Calculated properties

We ran r2SCAN+rVV10 on Nb2C (011)/ScF3 (100) (remark: this method failed a lab check: work of separation) and found that its work of separation is 1.34 J/m².
We ran r2SCAN+rVV10 with HSE06 band edges on Fe3Al2Si4 (001)/LaSeF (0001) (remark: this method failed a lab check: a barrier's change between two metals on one substrate) and found that its electron barrier is -0.01 eV and its hole barrier is 2.46 eV.
When a crystalline W3HfC4 electrode on amorphous Al2O3, with 4.5 interfacial O atoms per nm² is calculated with r²SCAN (remark: a learned potential made the glass; this method failed its lab check), the effective work function is 4.475 eV.
When a Ni3Ru electrode on amorphous Al2O3 is calculated with r2SCAN with HSE06 band edges (remark: a learned potential made the glass; doubtful), the hole barrier is 3.869 eV.
When Mg_Ga at the Au(001)/GaAs(001) interface (sheet concentration of 1.56×10¹⁴ atoms/cm²) is calculated with r²SCAN (remark: an idealized interface; this method failed its lab check on Si and Ge), the energy relative to the main interface site (in place of Ga, in the interior of GaAs) is 0.90 eV, the energy relative to the main interface site (in place of Ga, in the seventh atomic layer of GaAs) is 0.80 eV, the energy relative to the main interface site (in place of Ga, in the third atomic layer of GaAs) is 0.51 eV and the energy relative to the main interface site (in place of Ga, in the first atomic layer of GaAs) is 0.00 eV.
We ran r²SCAN on amorphous Ga0.8Nd0.2O1.5 on monolayer WSe2 (remark: a learned potential made the glass; this method failed its lab check) and found that its insulator density is 5.314 g/cm³ and its insulator's optical permittivity is 3.449.
When InP (001) contacted by Ti5Sn3 is calculated with r²SCAN, the interface energy is -0.38 J/m².
When Ru (0001)/BeAl2O4 (100) is calculated with r2SCAN+rVV10 (remark: this method failed a lab check: a work of adhesion's change between two substrates), the work of separation is 1.74 J/m², the work of adhesion (at most twice the metal's surface energy) is 1.74 J/m² and the contact angle is 118 degrees.